Computed values

Crystal	System	Functional	Remark	Result
Au at the coincidence interface of Cu(111) with Ta-terminated trigonal Ta2N(0001)	one solute atom per 0.72 nm², matched at 13:9 surface cells, rotated by 13.9°, Ta2N strained by -1.2% and -1.2%	PBEsol	the same calculation in r2SCAN missed its lab check; an idealized interface, with no sites tried inside the Ta2N; the conductor would break within itself first	ΔW_sep per solute atom (Rice-Wang), solute on the Ta2N fracture surface, negative for embrittlement -0.59 eV
AgCl(100) surface	reaction Ag(py)* + pyridine(g) → Ag(py)2* (py = pyridine) at a top Ag atom (originally bonded to 4 Cl), 1.81 nm² cell	ωB97M-V//r2SCAN+rVV10	not checked against measurements; a state may be metastable; the whole slab distorted, so it may not be the real surface	energy of reaction for ligand uptake -0.72 eV
amorphous GaZnO_x (Ga/Zn = 1/2)	Zn atom (bonded to 3 O; 2.13 Å from the defect) at an O vacancy holding two H (charge +2; as one H on metal and a hydroxyl; the missing O was bonded to 4 Zn; nearest metals Zn at 1.8 Å, Zn at 1.9 Å, Zn at 2.1 Å, Zn at 2.4 Å and Zn at 3.4 Å)	LAK on r2SCAN geometries	such values missed their lab check; a learned potential made the glass	C_Q(⁶⁷Zn) 46.8 MHz
clean Cu(100) single-crystal surface	ordered monolayer of the alcohol C4H10O (R-OH → RO* + ½ H2, R = butyl), 3.94 molecules per nm², 1 per cell	BEEF-vdW on rev-vdW-DF2 geometries	this kind of calculation missed its lab check; such changes were mostly too negative	ΔΦ -1.19 eV